First-principles data

Q: What does PW91 give for CoCu3Al5 (P2/m) (at 2 GPa)?
A: The density of states within about 0.2 eV of the Fermi energy is 0.429 states/eV per atom and the spin polarization near the Fermi level is -8.53 %.

Q: What does DFT-LDA give for PbCdO2 (Pmma) (remark: doubtful)?
A: The density of states within about 0.2 eV of the Fermi energy is 0.075 states/eV per atom.

Q: What does AM05 give for WN (P63/mmc)?
A: The density of states within about 0.2 eV of the Fermi energy is 0.409 states/eV per atom and the avg. Fermi velocity v_F is 7.906 10⁵ m/s.

Q: What does RPBE give for Ba2TiMoO6 (P4/mmm) ((001)-plane biaxial strain: -1.5%)?
A: The density of states within about 0.2 eV of the Fermi energy is 0.232 states/eV per atom.

Task: estimate the r²SCAN result for Y3Sc3FeSb2 (Amm2).
Answer: density of states within about 0.2 eV of the Fermi energy 0.927 states/eV per atom

Task: estimate the r²SCAN result for MoSiC2 (P3m1) (remark: doubtful).
Answer: density of states within about 0.2 eV of the Fermi energy 0.258 states/eV per atom

Task: estimate the DFT-LDA result for B2 YZn (Pm-3m).
Answer: density of states within about 0.2 eV of the Fermi energy 1.177 states/eV per atom and avg. Fermi velocity v_F 2.903 10⁵ m/s

Q: What does DFT-LDA give for Pd3Ga2Sn2 (Cm) (in the unit cell of Ni3Ga2Sn2)?
A: The density of states within about 0.2 eV of the Fermi energy is 0.376 states/eV per atom.

Q: What does TPSS give for dhcp Au (+1.5% [0001] uniaxial strain) (remark: doubtful: the k-mesh, or the interpolation on it, may be too coarse)?
A: The density of states within about 0.2 eV of the Fermi energy is 0.289 states/eV per atom.

Q: What does GGA-PBE give for In2GaP2Sb (I4mm) (on the lattice of In2GaAs2Sb)?
A: The density of states within about 0.2 eV of the Fermi energy is 0.604 states/eV per atom.

Q: What does DFT-LDA give for tetragonal CrB (I41/amd) (+6.75% shear, axes [110] and [001])?
A: The density of states within about 0.2 eV of the Fermi energy is 0.558 states/eV per atom.

Q: What does GGA-PBEsol give for La2Ni2I (P-6m2) ((11-20)-plane biaxial strain: -0.75%)?
A: The density of states within about 0.2 eV of the Fermi energy is 0.935 states/eV per atom, the elastic strain energy is 0.677 meV atom⁻¹ and the avg. in-plane stress (+ = tension) is -0.480 GPa.